Simulation summary

C12H14N2O2 (P-1) | HSE | computed lowest direct bandgap 2.88 eV | computed band gap in the presence of spin-orbit coupling 2.88 eV
Ba2YAg5S6 (C2/m) | HSE | computed lowest direct bandgap 2.45 eV | computed band gap in the presence of spin-orbit coupling 2.23 eV
C12H42Cl14N6Pb (P-1) | r²SCAN+rVV10 | computed lowest direct bandgap 4.44 eV | computed band gap in the presence of spin-orbit coupling 3.87 eV
potassium bifluoride (R-3m) | r²SCAN | computed lowest direct bandgap 7.47 eV
Cs2KAg3As2 (R-3m) | HSE | computed lowest direct bandgap 2.22 eV | computed band gap in the presence of spin-orbit coupling 1.93 eV
AgSe (P-1) | HSE | computed lowest direct bandgap 0.83 eV | computed band gap in the presence of spin-orbit coupling 0.57 eV | computed lowest direct bandgap including spin-orbit interaction 0.83 eV
C12H18CdN2O6 (C2/c) | HSE | computed lowest direct bandgap 4.04 eV | computed band gap in the presence of spin-orbit coupling 4.04 eV
C3H3BrN2 (P2_1/c) | HSE | computed lowest direct bandgap 5.29 eV | computed band gap in the presence of spin-orbit coupling 5.21 eV
BiZnCoO5 (P21/c) | HSE | computed lowest direct bandgap 2.00 eV | computed band gap in the presence of spin-orbit coupling 1.91 eV
C14H16MnN2O6 (P2_1/c) | HSE | computed lowest direct bandgap 3.29 eV
CdI (P-3m1) | HSE | computed lowest direct bandgap 2.55 eV | computed band gap in the presence of spin-orbit coupling 2.41 eV | computed lowest direct bandgap including spin-orbit interaction 2.41 eV
Ca2AlVO5 (Cm) | HSE | computed lowest direct bandgap 2.78 eV
RbAgFeCl5 (C2/c) | HSE | computed lowest direct bandgap 1.88 eV
NaTmS2 (R-3m) | HSE (remark: 4f levels left out) | computed lowest direct bandgap 4.27 eV
NiAuF5 (C2/c) | HSE | computed lowest direct bandgap 3.28 eV | computed band gap in the presence of spin-orbit coupling 3.28 eV
BiSc3S6 (P2_1/m) | HSE | computed lowest direct bandgap 2.45 eV | computed band gap in the presence of spin-orbit coupling 1.97 eV | computed lowest direct bandgap including spin-orbit interaction 2.08 eV